Simulation summary

Crystal, Symmetry, Case, Functional, Remark, Result, expt.
B2 Ge1 Hg1 O6, #148, -0.75% (11-20) biaxial strain, DFT (r2SCAN), doubtful, harmonic average of the effective mass of holes over crystal directions 1.709 m_0, -
C20H8N2S4, #4, at 4.5 GPa, optPBE-vdW, doubtful, harmonic average of the effective mass of holes over crystal directions 1.477 m_0, -
CHI3, #173, at 3 GPa, r²SCAN+D3(BJ), -, harmonic average of the effective mass of holes over crystal directions 0.602 m_0, -
Hf2 Pt1 S4 Se2, #8, -, r²SCAN+D3(BJ), -, harmonic average of the effective mass of holes over crystal directions 0.474 m_0, -
Br3 C1 F1, #62, -, GLLB-SC, doubtful, harmonic average of the effective mass of holes over crystal directions 3.645 m_0, -
lithium silver aluminum selenide LiAgAl2Se4, #82, -, r²SCAN+D3(BJ), -, harmonic average of the effective mass of holes over crystal directions 1.423 m_0, -
ordered Ga0.875Al0.125Te0.25Se0.75, #156, +1% strain applied along the [1-100] axis, rev-vdW-DF2, -, "harmonic average of the effective mass of holes over crystal directions 0.165 m_0; E(ε) − E(0) 0.524 meV per atom; uniaxial stress (+ tensile, − compressive) 0.758 GPa", -
Ag1 C2 N3, #62, +1.5% (001) biaxial strain, DFT (r2SCAN), doubtful, harmonic average of the effective mass of holes over crystal directions 1.191 m_0, -
Ba2Sr2SnS5, P1, P1 order with 56% unlike pairs, DFT-PBEsol, doubtful, harmonic average of the effective mass of holes over crystal directions 0.635 m_0, -
Al1 Sb1 Se1, #11, -, TM, -, harmonic average of the effective mass of holes over crystal directions 0.870 m_0, -
tantalum oxide Ta2O5, #12, -0.75% (010) biaxial strain, LAK, -, harmonic average of the effective mass of holes over crystal directions 1.319 m_0, -
yttrium tin telluride Y2SnTe4, #8, -, TASK, -, harmonic average of the effective mass of holes over crystal directions 0.792 m_0, -
Ba2ScBiPb2O9, Cmmm, on the lattice of Ba2ScBiTi2O9, DFT (r2SCAN), doubtful, harmonic average of the effective mass of holes over crystal directions 0.840 m_0, -
Ag1 K5 O2 Se1, #123, -, r²SCAN+rVV10, doubtful, harmonic average of the effective mass of holes over crystal directions 2.194 m_0, -
As2 Ge1, #55, -, rev-vdW-DF2, -, harmonic average of the effective mass of holes over crystal directions 0.333 m_0, -
Ge2HfSiO8, Pmmm, -, DFT-PBEsol, -, harmonic average of the effective mass of holes over crystal directions 1.740 m_0; polycrystalline shear modulus in the Voigt-Reuss-Hill approximation 127.6 GPa; Hill-averaged Young's modulus 325.9 GPa; Poisson's ratio (Hill) 0.277; polycrystalline P-wave velocity 7.871 km/s; shear sound speed (polycrystalline) 4.372 km/s, -
tetragonal YNbO4, I41/a, "+2% biaxial strain in the (001) plane, other dimensions held", DFT (r2SCAN), doubtful, harmonic average of the effective mass of holes over crystal directions 2.233 m_0, -
ordered Al0.6In0.4N, #71, -, rSCAN, -, harmonic average of the effective mass of holes over crystal directions 0.605 m_0, -
Hf2 O8 Si1 Ti1, #10, at 3 GPa, rev-vdW-DF2, -, harmonic average of the effective mass of holes over crystal directions 1.865 m_0, -
LuCuO2, P63/mmc, -, DFT-PBEsol, -, harmonic average of the effective mass of holes over crystal directions 1.388 m_0; polycrystalline shear modulus in the Voigt-Reuss-Hill approximation 37.01 GPa; Hill-averaged Young's modulus 101.7 GPa; elastic tensor component C11 195.9 GPa; elastic tensor component C12 68.22 GPa, -
wurtzite GaP, -, -, PBEsol+D3, -, harmonic average of the effective mass of holes over crystal directions 0.255 m_0, GaP (phase not stated): hole mass = 0.6 m_e (4 K)
C16H11BrO, P21/c, at 1.5 GPa, rVV10, -, harmonic average of the effective mass of holes over crystal directions 3.102 m_0, -
sodium molybdenum oxide Na2Mo2O7, #2, -, DFT-PBEsol, doubtful, harmonic average of the effective mass of holes over crystal directions 4.281 m_0, -
Li3 O4 P1, #121, -, r²SCAN+D4, doubtful, harmonic average of the effective mass of holes over crystal directions 5.149 m_0, -